Calculated properties

When gaseous PtO⁻ (doublet, anion of: platinum monoxide) is calculated with ωB97M-V//ωB97X-D3(BJ), the E_elec(S = 3/2) − E_elec(S = 1/2) is 0.32 eV.